Computed values

| compound | symmetry | case | functional | result | observed |
|---|---|---|---|---|---|
| rhombohedral Sn3Ge3Si4 | R3m | - | r²SCAN | lowest q = 0 optical phonon frequency ν_opt (minus sign if imaginary) 38.55 cm-1 | - |
| trigonal Si3GeSn2 | P3m1 | - | PET-OMat-S (machine-learned potential) | bulk modulus K 57 GPa | - |
| orthorhombic strontium zirconium trioxide | Pnma | strained +4.5% in shear between [010] and [100] | HSE06 | calculated minimum direct energy gap 5.251 eV | - |
| rhombohedral LiScSn2O6 | R3 | -2.4% [0001] uniaxial strain | HSE06 | calculated E_gap 4.5 eV | - |
| KCu3Se2 | P-3m1 | - | PBEsol | ε∞ (isotropic average) 6.447; mean phonon thermal conductivity κph at a temperature of 300 K 0.891 W m-1 K-1; κL (⊥ c, 300 K) 1.050 W m-1 K-1; c-axis lattice thermal conductivity at 300 K 0.573 W m-1 K-1; direction-averaged lattice contribution to the thermal conductivity at 300 K with every element isotopically pure 0.894 W m-1 K-1; n_avg (long-wavelength limit, mean over directions) 2.539 | - |
| orthorhombic InGa2P2Sb | Imm2 | - | TASK | calculated minimum direct energy gap 0.998 eV | - |
| tetragonal KCu2VO4 | I-42m | - | r²SCAN | ΔEf -1.7 eV atom⁻¹ | - |
| hexagonal BaTlS6I | P-6m2 | - | HSE06 | ΔEf -0.5 eV atom⁻¹ | - |
| cubic Ba3SrO4 | Pm-3m | - | LDA | average volume per atom 19 Å^3/atom | - |
| trigonal HfMoWO8 | P3m1 | - | SevenNet-l3i5+D3(BJ) (machine-learned potential) | largest normal-mode wavenumber at the simulation cell's Brillouin-zone center 992.4 cm-1 | - |
| RbCrS2 | R3m | - | MS-PBEl | electron band mass 0.62 m₀ | - |
| PbMg4SeTe4 | I4/mmm | at 6 GPa | r²SCAN | lattice parameter a 4.112 Å; c-axis length 28.98 Å; mass per unit volume 6.057 g/cm³; nearest-neighbor distance averaged over all atoms 2.832 Å; shortest Pb–X distance (X in the first shell) 2.908 Å; d_max from Pb to its first coordination shell 3.046 Å | - |
| triclinic Rb2InBiIBr5 | P1 | in the unit cell of K2InBiIBr5 | HSE06 | calculated minimum direct energy gap 1.297 eV | - |
| orthorhombic BaSrPdAg | Amm2 | (001) biaxial strain, ε = +2% | r2SCAN+SOC | average volume per atom 32 Å^3/atom | - |
| half-Heusler ScPtSb | - | (110) biaxial strain, ε = -2% | TASK | calculated E_gap 0.7 eV | - |
| orthorhombic-I zirconium(IV) oxide | Pbca | - | PBEsol | lowest q = 0 optical phonon frequency ν_opt (minus sign if imaginary) 99.52 cm-1; ε∞ (isotropic average) 5.562; n_avg (long-wavelength limit, mean over directions) 2.358 | ZrO2 (phase not stated): electronic permittivity 4.8 (refractive index squared), refractive index 2.05 (at 525 nm, approximate, for 500-550 nm) |